When a Ru dopant on a Ga site in Ga1 N1 (charge 0, spin 1/2, about Cs symmetry, nucleus: Ga with 4 N at 1.94 to 1.95 Å, 3.24 Å from the atom with the most spin, mean of 2 alike) is calculated with DD-PBE0 on HSE06 geometries, the CQ(⁶⁹Ga) is -2.71 MHz and the net unpaired spin inside the atomic Voronoi polyhedron is 0.010 electrons.